First-principles data

| Crystal | Symmetry | System | Method | Remark | Substitution energy [eV] |
|---|---|---|---|---|---|
| A15 Nb3Sn | Pm-3n | Li substituting for Nb, 1 in 24 | SOGGA | doubtful: it includes the strain energy of another functional's geometry | 0.59 |
| γ-titanium aluminide | P4/mmm, No. 123 | lead incorporated on the aluminum sublattice, 1/16 substitution | r²SCAN+rVV10 | - | 0.94 |
| SrHfO3 | Cmcm | Y substituting for Sr (8-fold site), 1 in 8 | HSE06 hybrid DFT | - | 1.77 |
| ScAl₂Si | P4/mmm, No. 123 | gallium incorporated on the aluminum sublattice, 1/16 substitution | MACE-MPA-0 (machine-learned potential) | - | -0.06 |